KO3At [R3c] was studied in TASK, where its effective mass of electrons equals 0.34 m_0.
Ni8SnGe [C2/m] was studied in PBEsol+DMFT, where its largest persistent d-electron local moment in the paramagnet equals 0.164 Bohr magnetons, its highest instantaneous on-site magnetic moment of the d electrons equals 1.008 Bohr magnetons and its QP mass enhancement equals 1.714.
Within MS1, Zn3Mg2S4Se [Imm2] is found to have an effective mass of electrons of 0.22 m_0.
NiFePt2Ca4N2 [I4/mmm] was studied in DFT (r2SCAN), where its E_f equals -0.78 eV/atom.
Within HSE12s, AlCrH6 [R-3] is found to have a Debye temperature derived from elastic moduli of 674.9 K.
Within hybrid DFT (HSE06), Ga4InAs2N2Sb [Cm] is found to have a calculated band gap E_g of 0.00 eV.
Within LAK, TiMoHfC3 [P3m1] (remark: doubtful: it includes the strain energy of another functional's geometry) is found to have an E_f of -0.20 eV/atom.
Within DFT (PBEsol), Be4Zn4S7Se [P3m1] is found to have a lowest zone-center optical phonon frequency (negative if imaginary) of 40.09 1/cm, an average ε_∞ of 5.806, a static refractive index n(0) averaged over directions of 2.409 and a birefringence (n_e − n_o) of 0.049.
Within hybrid DFT (HSE06), Ni3Ru3Mo2NbW3 [P-1] (remark: doubtful: the average over energy may be far from the value at the Fermi level itself, and can even change the other way) is found to have a DOS within ~0.4 eV of E_F of 0.462 states/eV per atom.
Within MACE-MPA-0+D3(BJ) (machine-learned potential), Cd4CaSrO6 [C2] is found to have a Hill-averaged shear modulus G_H of 48.39 GPa, an E_Hill of 126.8 GPa, a highest zone-center phonon frequency of the computed cell of 451.8 1/cm, an excess enthalpy over a mechanical mixture of C2/m SrCa5O6 and C2/m SrCd5O6 of -6.283 meV atom⁻¹, a Poisson's ratio from the Hill-averaged bulk and shear moduli of 0.310 and a speed of sound (longitudinal, polycrystalline) of 5.121 km s⁻¹.
Within QSGW, ZrSSe [P21/m] ((100) biaxial strain, ε = -0.75%) is found to have a calculated smallest valence-to-conduction band gap at the same k-point of 1.750 eV.
Within DFT (PBEsol), WPtAu [I4mm] is found to have an electrical resistivity at 300 K of 16.2 micro-ohm cm.